Computed values

Calculations on a near-interface Si dangling bond (back-bonds to 2 Si, 1 O) with its Si replaced by B, HfSiO4 on Si(001) (at a depth of 0.6 Å in Si, measured from interface 2 between its lower (001) face and HfSiO4) with DFT-r2SCAN (remark: one site in one model; shallow levels aren't counted) yield a thermodynamically stable charge state across the entire band gap of Si of 0.00 e.

Calculations on Se replacing one Si atom near the interface of the SiO2/Si(001) stack after H addition (in the silicon, 3.7 Å away from interface 1) with DFT-HSE06 (remark: one site in one model; shallow levels aren't counted) yield a thermodynamically stable charge state across the entire band gap of Si of 1 e.

Calculations on an O vacancy near the interface of Al2O3 on Si(001) (2.3 Å into the amorphous Al2O3 from interface 2, the lower (001) face of Si against Al2O3, at a site bonded to 3 Al) with DFT-r2SCAN (remark: one site in one model; shallow levels aren't counted; a lower structure may be missing) yield a thermodynamically stable charge state across the entire band gap of Si of 2 e.

Calculations on interstitial hydrogen near the interface between Si3N4 and Si(111) (depth 2.4 Å in Si (interface 1), bonded to 1 Si in charge state +1 and to 1 Si in charge state -1) with DFT-HSE06 (remark: one site in one model; shallow levels aren't counted) yield a thermodynamically stable charge state across the entire band gap of Si of 1 e.